Q: What does HSE06 give for a copper-for-zirconium substitution in baddeleyite (ZrO2) (charge 0, spin 1/2, about C1 symmetry, nucleus: Zr with 7 O at 2.08 to 2.18 Å, 2.08 Å from the atom with the most spin)?
A: The net spin on the atom (in its Voronoi cell) is -0.019 electrons, the net s spin on the atom (in its PAW sphere) is -0.003 electrons, the net p spin on the atom (in its PAW sphere) is -0.001 electrons and the net d spin on the atom (in its PAW sphere) is -0.015 electrons.

Task: estimate the DD-PBE0 on HSE06 geometries result for the tellurium–vacancy pair in Si (charge +1, spin 1/2, about Cs symmetry, nucleus: Si with 4 Si at 2.35 to 2.36 Å, 5.9 Å from the atom with the most spin).
Answer: net spin on the atom (in its Voronoi cell) 0.015 electrons

Q: What does r²SCAN on HSE06 geometries give for a nitrogen-site vacancy complexed with a hydrogen interstitial in beta-Si3N4 (charge -1, spin 1/2, on the N site with 3 Si at a mean 1.74 Å, about C1 symmetry, nucleus: Si with 4 N at 1.71 to 1.74 Å, 5.48 Å from the atom with the most spin) (remark: this charge is never the stable one)?
A: The net spin on the atom (in its Voronoi cell) is 0.011 electrons.

Task: estimate the PBEsol on HSE06 geometries result for an aluminum-for-silicon substitution complexed with a hydrogen interstitial in α-quartz SiO2 [P3221, #154] (charge -1, spin 1/2, about C1 symmetry, nucleus: Si with 4 O at 1.57 to 1.63 Å, 3.52 Å from the atom with the most spin) (remark: this charge is never the stable one).
Answer: net spin on the atom (in its Voronoi cell) 0.004 electrons

Q: What does r²SCAN on HSE06 geometries give for a nitrogen interstitial in hafnium zirconium oxide HfZrO4 [Pc, #7] (polar orthorhombic phase, Hf and Zr in alternate (001) planes, charge -2, spin 1/2, about C1 symmetry, nucleus: Hf with 7 O at 2.06 to 2.35 Å and 1 N at 2.46 Å, 2.46 Å from the atom with the most spin) (remark: this charge is never the stable one)?
A: The net spin on the atom (in its Voronoi cell) is 0.033 electrons.

Q: What does HSE06 give for N on O's site next to N on O's site in monoclinic HfO2 [P21/c] (charge +1, spin 1/2, on the O site with 3 Hf at a mean 2.08 Å and the O site with 3 Hf at a mean 2.08 Å, about C1 symmetry, nucleus: Hf with 6 O at 2.05 to 2.25 Å and 1 N at 2.19 Å, 2.19 Å from the atom with the most spin)?
A: The net spin on the atom (in its Voronoi cell) is 0.005 electrons and the net d spin on the atom (in its PAW sphere) is 0.002 electrons.

Task: estimate the r²SCAN on HSE06 geometries result for Cu on Si's site in 4H-SiC [P63mc] (4H polytype, charge -1, spin 1, on the hexagonal site of Si, about C3v symmetry, nucleus: Si with 4 C at 1.85 to 1.90 Å, 3.06 Å from the atom with the most spin, mean of 6 alike) (remark: not fully relaxed).
Answer: net spin on the atom (in its Voronoi cell) 0.012 electrons

Q: What does r²SCAN on HSE06 geometries give for a nitrogen-for-oxygen substitution complexed with an indium-site vacancy in indium gallium zinc oxide InGaZnO4 [P2/m, #10] (Ga and Zn ordered in rows, charge 0, spin 1, on the In site with 6 O at a mean 2.19 Å and the O site with 1 Ga and 3 In at a mean 2.15 Å, about C1 symmetry, nucleus: O with 2 Ga at 1.87 to 2.19 Å and 2 Zn at 1.95 to 1.97 Å, 3.06 Å from the atom with the most spin)?
A: The net spin on the atom (in its Voronoi cell) is 0.023 electrons.

Task: estimate the r²SCAN on HSE06 geometries result for a gallium-site vacancy in gallium arsenide GaAs (charge -2, spin 1/2, about C3v symmetry, nucleus: As with 3 Ga at 2.45 to 2.46 Å, with the most spin) (remark: sensitive to the k-mesh).
Answer: net spin on the atom (in its Voronoi cell) 0.459 electrons

Q: What does PBEsol on HSE06 geometries give for a zinc-for-silicon substitution in sinoite (Si2N2O) (charge -1, spin 1/2, about C1 symmetry, nucleus: Si with 1 O at 1.62 Å and 3 N at 1.71 to 1.73 Å, 1.73 Å from the atom with the most spin, the higher in isotropic coupling's size of 2 such)?
A: The net spin on the atom (in its Voronoi cell) is 0.001 electrons.

Task: estimate the r²SCAN on HSE06 geometries result for a cobalt-for-gallium substitution in monoclinic Ga2O3 (charge +1, spin 1/2, on the Ga site with 6 O at a mean 2.00 Å, about Cs symmetry, nucleus: Co with 6 O at 1.84 to 1.95 Å, part of the defect and with the most spin).
Answer: net spin on the atom (in its Voronoi cell) 0.826 electrons